Computed values

formula  symmetry  case  theory  net Bader charge of the Au atom in the transition state [e]  m_Au at the TS [μB]  saddle-point relaxation volume [Å3]  d_min(Au-Al) at the TS [angstrom]  d_min(Au-Ru) at the TS [angstrom]
Ru₂Al₃  I4/mmm  vacancy-assisted Au migration, starting from Au on Al's site and a vacancy of Al, whose lowest pair has Au moved to Ru's site  r²SCAN  -1.72  0  -1.7  2.48  2.69